Computed values

## COS adsorbed on α-cristobalite SiO2(101) with 2.4 OSiMe3 and 2.4 OH per nm², coverage 0.61 per nm², intact
rev-vdW-DF2//r2SCAN+rVV10 results
remark: not checked against measurements; one of several forms of this termination; at best metastable, as a reacted form is lower in r2SCAN+rVV10
adsorbate binding energy Eb (more negative = stronger binding): -0.30 eV